First-principles data

PET-OMat-S (machine-learned potential) run on trigonal ordered TiPtSe2.5Te1.5 in P3m1, neutral Te_i, 36-atom cell, from the pure elements (remark: doubtful: it includes the strain energy of another functional's geometry) finished: formation energy = 1.11 eV
PET-OMAD-S (machine-learned potential) run on RbKAgP in Amm2, neutral Ag vacancy, 32-atom cell, from the pure elements finished: formation energy = 1.30 eV
PBEsol run on tetragonal As2Rh2Y in P4/nmm, neutral v_Y, 30-atom cell, from the pure elements finished: formation energy = 4.10 eV
r2SCAN run on tetragonal GaIn2N3 in P-4m2, neutral v_N (site 1 of 3), 48-atom cell, from the pure elements finished: formation energy = 2.30 eV
HSE06 run on tetragonal Al4Pt3TiY2 in P-4m2, neutral Y_Pt (5-fold site), 30-atom cell, from the pure elements (remark: doubtful: it includes the strain energy of another functional's geometry) finished: formation energy = 4.64 eV
HSE06 run on Sc2NiAl in Pmm2, neutral Ni vacancy, 32-atom cell, from the pure elements (remark: doubtful: it includes the strain energy of another functional's geometry) finished: formation energy = 1.55 eV
r2SCAN run on tetragonal AgPd12Y3 in P4/mmm, neutral Ag_Y (site 2 of 2), 32-atom cell, from the pure elements finished: formation energy = 3.50 eV
r2SCAN run on TiSnPt2S8 in P3m1, neutral Sn interstitial, 36-atom cell, from the pure elements (remark: doubtful: it includes the strain energy of another functional's geometry) finished: formation energy = 0.83 eV
LDA run on rhombohedral Br3K in R-3m, neutral v_K, 32-atom cell, Br-rich (remark: doubtful: it includes the strain energy of another functional's geometry) finished: formation energy = -0.30 eV
r2SCAN run on monoclinic Ag2Ca3Pd7 in C2/m, neutral Pd_Ca (16-fold site), 36-atom cell, from the pure elements finished: formation energy = 2.37 eV
N12 run on monoclinic La3Pt2Zn4 in C2/m, neutral v_Zn (next to 1 Pt and 2 Zn), 27-atom cell, from the pure elements (remark: doubtful: it includes the strain energy of another functional's geometry) finished: formation energy = 1.20 eV
PBEsol run on monoclinic ordered In0.75Ga0.25Sb in C2, neutral Sb_i, 24-atom cell, from the pure elements (remark: doubtful: a label or description may not fit the structure that was computed) finished: formation energy = 1.10 eV
r2SCAN run on Ti3WAl2 in P4/mmm, neutral He interstitial, 24-atom cell, from the pure elements finished: formation energy = 3.58 eV
r2SCAN run on rhombohedral C2K2MgO6 in R-3m, neutral v_Mg, 44-atom cell, from the pure elements finished: formation energy = 8.77 eV
HSE06 run on tetragonal ordered W0.5Mo0.5Al in P4mm, neutral v_Mo, 32-atom cell, from the pure elements (remark: doubtful: it includes the strain energy of another functional's geometry) finished: formation energy = 3.42 eV
r²SCAN+D3(BJ)-ATM run on monoclinic CN3Nb2Ta6 in P2/m, neutral v_Ta (site 3 of 3), 24-atom cell, from the pure elements finished: formation energy = 2.71 eV
r2SCAN run on monoclinic ordered In0.5Ga0.375Al0.125Sb in Pm, neutral In_Ga (site 2 of 3), 32-atom cell, from the pure elements finished: formation energy = 0.00 eV
LDA run on Pd2Se3, neutral Pd_Se (3-fold site) in a sheet, 20-atom cell, Pd-rich (remark: doubtful: it includes the strain energy of another functional's geometry) finished: formation energy = 1.88 eV
revTPSS run on tetragonal Ba2BiCuO6 in I4/mmm, neutral v_Bi, 40-atom cell, from the pure elements (remark: doubtful: it includes the strain energy of another functional's geometry) finished: formation energy = 7.41 eV
HSE06 run on BaPtCu in P-6m2, neutral Cu vacancy, 24-atom cell, from the pure elements (remark: doubtful: it includes the strain energy of another functional's geometry) finished: formation energy = 0.47 eV
r2SCAN run on orthorhombic Au2Ca in Imma, neutral O_i, 24-atom cell, Ca-rich finished: formation energy = -2.41 eV
r²SCAN+D3(BJ)-ATM run on trigonal ordered Hf0.2Ti0.8Te2 in P-3m1, neutral v_Ti (site 1 of 2), 45-atom cell, from the pure elements (remark: doubtful: it includes the strain energy of another functional's geometry) finished: formation energy = 4.29 eV
HSE06 run on monoclinic Al6CuRu in P2/m, neutral v_Ru, 32-atom cell, from the pure elements (remark: doubtful: it includes the strain energy of another functional's geometry) finished: formation energy = 2.31 eV
PET-OMat-S+D3(BJ) (machine-learned potential) run on rhombohedral N7Sc4Y3 in R-3m, neutral v_Y (site 2 of 2), 42-atom cell, from the pure elements finished: formation energy = 8.74 eV
r²SCAN+D3(BJ) run on tetragonal CN4Nb2Ti3 in I4mm, neutral Ti_Nb (next to 1 C and 5 N), 50-atom cell, from the pure elements finished: formation energy = -1.61 eV
r2SCAN run on rhombohedral ordered ZnS0.4Se0.2Te0.4 in R3m, neutral v_S (site 2 of 2), 40-atom cell, from the pure elements finished: formation energy = 4.09 eV
HSE06 run on CdZnGeO4 in Cm, neutral O vacancy (site 1 of 8), 28-atom cell, from the pure elements (remark: doubtful: it includes the strain energy of another functional's geometry) finished: formation energy = 3.86 eV
PBEsol run on In3GaAl3P7 in Imm2, neutral In vacancy (site 3 of 3), 28-atom cell, from the pure elements finished: formation energy = 4.23 eV
r²SCAN+SOC run on trigonal MoS3SeTa in P-3m1, neutral v_Se, 36-atom cell, from the pure elements (remark: doubtful: it includes the strain energy of another functional's geometry) finished: formation energy = 2.22 eV
PET-MAD-S 1.6 (machine-learned potential) run on Sn5Ge3Si6 in P1, neutral Ge-on-Si antisite (next to 1 Ge and 3 Sn), 28-atom cell, from the pure elements finished: formation energy = -0.17 eV
HSE06 run on In2AlAsSb2 in Pm, neutral In vacancy (site 1 of 4), 24-atom cell, from the pure elements (remark: doubtful: it includes the strain energy of another functional's geometry) finished: formation energy = 2.90 eV
PET-OMAD-S (machine-learned potential) run on AuAlS2 in R-3m, neutral S vacancy, 64-atom cell, from the pure elements finished: formation energy = 2.26 eV